Calculated properties

We ran DFT-r2SCAN on Cr3Si-type Mo3Pt and found that its density of states within about 0.4 eV of the Fermi energy is 0.984 states/eV per atom.
We ran optB86b-vdW on Hf2TiN3 (P21/m) and found that its density of states within about 0.4 eV of the Fermi energy is 0.356 states/eV per atom.
We ran DFT-HSE06 on neutral Vac_Ge (5-fold site) in Ba2Pt4NiGe3 (P-4m2, no. 115) (30-site supercell) and found that its density of states within about 0.4 eV of the Fermi energy is 0.490 states/eV per atom.
We ran DFT-PBEsol on Ag_Mg in MgFePd6 (P4/mmm, no. 123) (substituted fraction x = 1/4) and found that its density of states within about 0.4 eV of the Fermi energy is 0.886 states/eV per atom, its spin polarization ratio near the Fermi energy is -14.81 % and its highest spin magnetic moment among all atomic sites is 3.243 Bohr magnetons.
We ran r²SCAN+SOC on Sc2Al3Ge2 (C2/m, no. 12) and found that its density of states within about 0.4 eV of the Fermi energy is 0.294 states/eV per atom.
When neutral Vac_Ag in AgInBi (F-43m, no. 216) (24-site supercell) is calculated with r²SCAN+D3(BJ)-ATM+SOC, the density of states within about 0.4 eV of the Fermi energy is 0.456 states/eV per atom.
We ran DFT-r2SCAN on TaCoGe (Pnma, no. 62) and found that its density of states within about 0.4 eV of the Fermi energy is 0.471 states/eV per atom.
We ran DFT-HSE06 on Ir_Co in Ta2Co (I4/mcm, no. 140) (substituted fraction x = 1/8) and found that its density of states within about 0.4 eV of the Fermi energy is 0.649 states/eV per atom.
When PdF3 (P321, no. 150) is calculated with DFT-HSE06, the density of states within about 0.4 eV of the Fermi energy is 0.258 states/eV per atom.
We ran DFT-PBEsol on As substituting for Co in MnCo2Ge (Fm-3m) (6.25% As) and found that its density of states within about 0.4 eV of the Fermi energy is 0.453 states/eV per atom, its spin polarization ratio near the Fermi energy is 35.22 %, its net spin magnetic moment per cell is 40 Bohr magnetons and its highest spin magnetic moment among all atomic sites is 3.039 Bohr magnetons.
When Al_Zn in PtAu2Zn (P4mm, no. 99) (substituted fraction x = 1/8) is calculated with mBEEF, the density of states within about 0.4 eV of the Fermi energy is 0.306 states/eV per atom.
We ran vdW-DF3-opt1 on Ge_Al in HfCu2Al (P6_3/mmc, no. 194) (substituted fraction x = 1/8) and found that its density of states within about 0.4 eV of the Fermi energy is 0.355 states/eV per atom.
We ran r²SCAN+SOC on SrLaTi2O6 (I-42m, no. 121) and found that its density of states within about 0.4 eV of the Fermi energy is 0.293 states/eV per atom.
We ran DFT-PBEsol on La3V2N6 (I4/mmm) and found that its density of states within about 0.4 eV of the Fermi energy is 0.235 states/eV per atom.
We ran HISS on neutral Vac_Se in Y8As4PSe3 (R-3m, no. 166) (32-site supercell) and found that its density of states within about 0.4 eV of the Fermi energy is 0.270 states/eV per atom.
We ran r²SCAN+SOC on neutral Ga_Ca in Ca2ZnGa7 (P-4m2, no. 115) (30-site supercell) and found that its density of states within about 0.4 eV of the Fermi energy is 0.244 states/eV per atom.
When Zn substituting for Ga in Fe4GaAl5 (P4/mmm) (1 in 4) is calculated with DFT-PBEsol, the density of states within about 0.4 eV of the Fermi energy is 0.853 states/eV per atom, the spin polarization ratio near the Fermi energy is -35.25 % and the highest spin magnetic moment among all atomic sites is 0.840 Bohr magnetons.
When Sr2Au (I4/mcm, no. 140) is calculated with HSE12s, the density of states within about 0.4 eV of the Fermi energy is 0.667 states/eV per atom.
When neutral Ti_Ru (next to 1 Ga, 6 Ru and 7 Ti) in Ti2Ru3Ga (P-3m1, no. 164) (36-site supercell) is calculated with r²SCAN+SOC, the density of states within about 0.4 eV of the Fermi energy is 0.492 states/eV per atom.
We ran optB88-vdW on neutral Rh_Si in Ti2Rh5Si (Pbam, no. 55) (32-site supercell) and found that its density of states within about 0.4 eV of the Fermi energy is 0.560 states/eV per atom.
When Ge3Sb2SeTe5 (P1) is calculated with r²SCAN+rVV10 (remark: doubtful), the density of states within about 0.4 eV of the Fermi energy is 0.230 states/eV per atom.
We ran DFT-PBEsol on Mg4Pt2PdIn (C2/m, no. 12) and found that its density of states within about 0.4 eV of the Fermi energy is 0.291 states/eV per atom.
When Zr2V3Pt (P6_3/mmc, no. 194) is calculated with DFT-HSE06, the density of states within about 0.4 eV of the Fermi energy is 0.592 states/eV per atom.
We ran DFT-r2SCAN on Rb_Ba in BaCaCuO3 (P-1, no. 2) (substituted fraction x = 1/6) and found that its density of states within about 0.4 eV of the Fermi energy is 0.104 states/eV per atom.
When Si_Al in MnAl2 (Fddd, no. 70) (dopant: Si, 6.25%) is calculated with DFT-r2SCAN (remark: doubtful: the cells may differ in a second way, such as a distortion that only some of them made, so their differences needn't come from the stated change), the density of states within about 0.4 eV of the Fermi energy is 0.469 states/eV per atom, the spin polarization ratio near the Fermi energy is -36.77 %, the net spin magnetic moment per cell is 17.88 Bohr magnetons and the highest spin magnetic moment among all atomic sites is 2.562 Bohr magnetons.
We ran DFT-HSE06 on Zr_Hf (site 4 of 4) in Hf4TiV2N7 (R3m, no. 160) (dopant: Zr, 25%) (remark: not the ground state; doubtful) and found that its density of states within about 0.4 eV of the Fermi energy is 0.341 states/eV per atom.
We ran r²SCAN+SOC on neutral Vac_Al in YTaAl (P4/nmm, no. 129) (24-site supercell) and found that its density of states within about 0.4 eV of the Fermi energy is 0.870 states/eV per atom.
We ran DFT-HSE06 on Si substituting for Ga (site 3 of 3) in Y4ZnGa3 (Pmm2) (1 in 12) and found that its density of states within about 0.4 eV of the Fermi energy is 0.628 states/eV per atom.
When La_Ti (14-fold site) in omega-phase Ti (dopant: La, 5.56%) is calculated with mBEEF, the density of states within about 0.4 eV of the Fermi energy is 1.137 states/eV per atom.
When In9GaPb2 (Pmmm) is calculated with DFT (LDA) (remark: doubtful: the k-mesh, or the interpolation on it, may be too coarse), the density of states within about 0.4 eV of the Fermi energy is 0.393 states/eV per atom.
We ran DFT-PBEsol on VMoMn4 (F-43m) and found that its density of states within about 0.4 eV of the Fermi energy is 1.413 states/eV per atom.
We ran SOGGA on neutral Sn_i in ordered Sn0.125Ge0.8125Si0.0625 (Cm, no. 8) (32-site supercell) (remark: doubtful: a label or description may not fit the structure that was computed) and found that its density of states within about 0.4 eV of the Fermi energy is 0.141 states/eV per atom.